Simulation summary

1. Ge(001)-(2×1):Cl, neutral Pb atom on Ge's site, 1.28 nm² cell: RPBE//r2SCAN+rVV10 (remark: r2SCAN+rVV10 missed its lab check) segregation energy from the ninth atomic layer to the sixth atomic layer (negative if favourable) -0.02 eV
2. Si(001)-(2×1):H at an in-plane strain of +3.0%, neutral Te atom on Si's site, 2.51 nm² cell: RPBE//r2SCAN+rVV10 (remark: r2SCAN+rVV10 missed its lab check) segregation energy from the ninth atomic layer to the sixth atomic layer (negative if favourable) 0.01 eV, segregation energy from the ninth atomic layer to the top atomic layer, with that site's H gone to the gas as ½ H2 (negative if favourable) -1.54 eV
3. H-covered 2×1 reconstruction of diamond(001), neutral Ge atom on C's site, 1.01 nm² cell: ωB97M-V//r2SCAN+rVV10 (remark: r2SCAN+rVV10 missed its lab check) segregation energy from the ninth atomic layer to the sixth atomic layer (negative if favourable) -0.04 eV